At the r²SCAN level, N$_\text{O}$-Zr$_\text{Si}$ in quartz (silicon(IV) oxide) (No. 154) (charge +1, atom: O with 1 N at 1.47 Å, 1 Si at 1.67 Å and 1 Zr at 2.66 Å, 1.4 Å from the defect) shows a Bader charge of O (ground state) of -0.98 e and a change in the Bader charge of O (from the perfect crystal) of 0.64 e.
At the r2SCAN on r2SCAN+rVV10 geometries level, an O atom (bonded to N, and to Zr of the surface) of intact adsorbed N2O on hydroxylated monoclinic ZrO2(-111), with 4.5 bridging OH per nm² (coverage 0.75 per nm²) (remark: less sure, as electrons probably drifted into a level that the hole pulls down) shows a Bader charge of O (with the core hole, counting its charge) of -0.26 e and an adsorbate's gain of Bader electrons with the core hole (which overstates the charge transfer) of 0.20.